When ZnSe (space group F-43m) doped with 3.4×10²⁰ cm⁻³ As occupying 1.56% of the Se sublattice (periodic array of neutral dopants, at the undoped r2SCAN lattice, site symmetry -43m) is calculated with DFT-r2SCAN (remark: not checked against measurements), the average As nearest-neighbor distance is 2.390 Å, the deviation of the arsenic position from the ideal site is 0.00 Å and the mean undoped-host bond length at the substitution site is 2.454 Å.